DFT results

titanium molybdenum nitride (TiMoN2), (10-10)-cut slab, about 7 Å thick, with As for the outermost N
functional: r2SCAN
work function: 4.89 eV